Simulation summary

monoclinic HfO₂, lanthanum-lanthanum pair (LaHf–LaHf), charge -1, spin 1/2, about C1 symmetry, nucleus: La with 7 O at 2.24 to 2.44 Å, part of the defect, 4.36 Å from the atom with the most spin; r2SCAN on HSE06 geometries (remark: this charge is never the stable one; the isotropic part lacks core polarization); isotropic ¹³⁹La hyperfine coupling a: 11.9 MHz; axial ¹³⁹La hyperfine coupling b (A∥ = a + 2b): 4.59 MHz
Al(N(CH3)3) adsorbed on Rh(111) precovered with 9.9 AlCl per nm², periodic surface cell of 1.01 square nanometres; rev-vdW-DF2 (remark: the surface itself rearranges; the layer rearranges into a higher form than its reference, and a lower one may exist; an adsorbed state may be short-lived); shortest bond from adsorbate Al to surface Rh: 2.46 Å; C-N bond length within the adsorbate: 1.49 Å
prereaction complex for gas-phase formation of RhH(C₂H₅)I(CO)₃ from RhH(CO)₃ and CH₃CH₂I by oxidative addition (OA), 2S+1 = 1; PW6B95-D3(BJ)//ωB97X-D3(BJ) (remark: not checked against measurements); enthalpy at 298 K relative to the separated reactants: -24.9 kJ/mol
reaction Ru(dmbd)(CO)3* + O* → Ru(CO)3* + CH3C(CH2)C(CH3)CH2O* on Ru(10-15), dmbd: 2,3-dimethylbutadiene; r2SCAN+rVV10//rev-vdW-DF2 (remark: the same calculation in rev-vdW-DF2 missed its lab check; the barrier may be far too high, as the path may not begin at the reactant's lowest pose); activation barrier from the separately adsorbed reactants: 2.05 eV
α-cristobalite SiO2(101) with 4.9 single silanols per nm², C atom (in a molecule with no bond to the surface; bonded to 3 H and C; one of 3 alike) of intact adsorbed AsEt3, coverage 0.61 per nm²; r2SCAN ΔSCF on r2SCAN+rVV10 geometries (remark: its lab check passed, but had no case like this); core-level C 1s binding energy (from the vacuum level of the adsorbate-free surface, calibrated to one measured line): 290.15 eV
gas-phase dissociation Ti(NCO)(NMe2)3 → Ti(NMe2)3 + NCO; r2SCAN-D4//ωB97X-D3(BJ) (remark: not checked against measurements); bond dissociation energy at 0 K: 5.02 eV
amorphous In-Ga oxide (In:Ga = 3:1), In atom (neighbours O at 2.09, 2.14, 2.14, 2.18, 2.19 and 2.47 Å; nearest metal In at 3.24 Å; 4.74 Å from the defect) at an O vacancy with one H 3.4 Å away (charge 0; as H on metal; the missing O was bonded to 2 In and 1 Ga; the metals nearest to the vacant site are In at 2.0 Å, In at 2.1 Å, In at 3.4 Å, In at 3.5 Å and In at 3.7 Å); HSE06 on r2SCAN geometries (remark: not checked against measurements; a learned potential made the glass; this method's Ga and In couplings were 30 to 70% too small in two measured radicals; the isotropic part lacks core polarization; this form is never the stable one in HSE06); isotropic ¹¹⁵In hyperfine coupling: 48.5 MHz; principal ¹¹⁵In hyperfine value (smallest in size): 45.3 MHz; principal ¹¹⁵In hyperfine value (middle in size): 45.9 MHz; principal ¹¹⁵In hyperfine value (largest in size): 54.2 MHz
bare tetragonal SrTiO3(001), TiO2-ended, ordered monolayer of the alcohol C10H5F17O (R-OH → RO* + H*, R = 1H,1H,2H,2H-perfluorodecyl, H* on a surface anion); BEEF-vdW on rev-vdW-DF2 geometries (remark: not checked against measurements; a small difference, which magnifies errors); reaction energy per added molecule (on going from 1.65 to 2.20 per nm², negative if favourable): -1.1 eV; reaction energy per added molecule (on going from 2.20 to 3.30 per nm², negative if favourable): -1.8 eV